Computed values

We ran r2SCAN on AlAs in F-43m (in shear on (110) along [001], other stresses relaxed) (remark: on a k-mesh that may miss the band edges) and found that its theoretical E_gap (shear strain = 0%) is 1.81 eV, its theoretical E_gap (shear strain = 1.4%) is 1.74 eV, its theoretical E_gap (shear strain = 3.5%) is 1.62 eV, its theoretical E_gap (shear strain = 7%) is 1.37 eV, its theoretical E_gap (shear strain = 10.5%) is 1.09 eV and its theoretical E_gap (shear strain = 14%) is 0.80 eV.